Calculated properties

Within DFT (PBEsol), HfSi (Cmmm, #65) (lattice parameters set to TiSi values) is found to have a transverse elastic wave velocity in the polycrystal of 2.931 km s⁻¹ and a θD from elastic constants of 404.7 K. Within TPSS, AuInSeTe (P3m1, #156) is found to have an E_form of -0.1 eV per atom. A 2D sheet of Bi2Te3 (+1% equibiaxial in-plane strain) was studied in DFT (PBE), where its electron affinity χ equals 4.6 eV. δ-GaSe (P63mc) (+2.4% biaxial strain in the (0001) plane, other dimensions held) was studied in r²SCAN+D3(BJ)-ATM, where its min. optical phonon freq. at Γ (imag. as negative) equals 10.71 cm⁻¹. Within AM05, CsCu2Br3 (Cmcm, #63) is found to have an electron effective mass m* of 0.34 mₑ. Ta2Nb3As5 (C2/m, #12) (at 6 GPa) was studied in DFT (r2SCAN), where its lattice parameter along the a axis equals 12.50 Å, its b equals 3.393 Å, its lattice parameter c equals 9.175 Å, its theoretical density equals 9.381 g/cm³, its average nearest-neighbor distance ⟨dNN⟩ equals 2.557 Å and its shortest Ta nearest-neighbour distance equals 2.506 Å. Hf2Zr3O10 (R-3m) was studied in DFT (PBE), where its E_form equals -3.4 eV per atom. V2ZrSi2 (I4/mmm, #139) was studied in DFT (PBEsol) (remark: without LO-TO splitting), where its highest-frequency Γ mode without LO–TO splitting equals 510 cm⁻¹. Within DFT (r2SCAN), KTl2AsO4 (I-42m, #121) (remark: doubtful: the cell is unstable against strain in DFT) is found to have an elastic stiffness c11 of 68.31 GPa, an elastic stiffness c12 of 40.23 GPa, an elastic stiffness c13 of 24.51 GPa, an elastic stiffness c33 of 52.90 GPa and an elastic stiffness c44 of -1.29 GPa. MgMnTe2 (P-4m2, #115) was studied in PBE0, where its magnetic moment per atom equals 0.0 Bohr magnetons per atom. In3Ga (Cmmm, #65) (-1.5% equibiaxial strain in (100)) was studied in DFT (PBEsol), where its V/N equals 23 Å³/atom. Within DFT (r2SCAN), FeCoPd2 (Pmmm, #47) is found to have a density of states within about 0.2 eV of the Fermi energy of 0.669 states/eV per atom, a mean carrier speed at the Fermi energy of 4.113 10⁵ m/s, a spin polarisation in the vicinity of the Fermi level of -60.95 % and a maximum site-projected spin moment of 3.218 μB. Si2GeO6 (C222, #21) (+1% equibiaxial strain in (001)) was studied in HSE06@PBE, where its calculated band gap equals 6.6 eV. Within GW (G₀W₀@PBE), ZrSiO4 (P4/nbm, #125) is found to have a calculated band gap of 5.1 eV. When ZrSiO4 (body-centred tetragonal, I41/amd) is measured, the band gap is 6.5 eV (approximate experimental value). SrMgF4 (P4/mmm, #123) was studied in DFT (PBE), where its lattice parameter along the a axis equals 3.811 Å, its lattice parameter c equals 5.591 Å, its theoretical density equals 3.843 g/cm³ and its average nearest-neighbor distance ⟨dNN⟩ equals 2.304 Å. Experiment gives SrMgF4 (Cmcm) a density of 3.9 g/cm³ (X-ray density, X-ray powder diffraction). Within DFT (PBE), Ta4WC5 (R-3m) (-0.75% biaxial strain in the (0001) plane) is found to have a V/N of 11 Å³/atom. HfW2MoS8 (P-6m2, #187) was studied in DFT (LDA), where its density of states within about 0.4 eV of the Fermi energy equals 0.099 states/eV per atom. Within MS2, HfNbW2O8 (C2/m, #12) is found to have a density of states within about 0.4 eV of the Fermi energy of 0.527 states/eV per atom. Within DFT (PBE), Cd3ZnSSe3 (Pm, #6) (+2.4% equibiaxial strain in (001)) is found to have a longest Zn bond length in the first coordination shell of 2.580 Å and a perpendicular strain ε⊥ along the (001) normal of -2.304 %. ScInN2 (R-3m, #166) was studied in DFT (PBE), where its directional harmonic mean hole mass ⟨1/mh*⟩⁻¹ equals 0.419 mₑ. Within DFT (PBE), In2Ga3PSb4 (R3m, #160) is found to have an E_form of -0.1 eV per atom. TaSi7C8 (P3m1) was studied in DFT (PBE), where its density of states within about 0.4 eV of the Fermi energy equals 0.166 states/eV per atom. CuPtS2 (P-3m1) was studied in DFT (PBE), where its density of states within about 0.2 eV of the Fermi energy equals 0.496 states/eV per atom and its mean carrier speed at the Fermi energy equals 5.218 10⁵ m/s. cubic PbVO3 (at 12 GPa) was studied in DFT (r2SCAN) (remark: doubtful), where its magnetic moment per atom equals 0.2 Bohr magnetons per atom.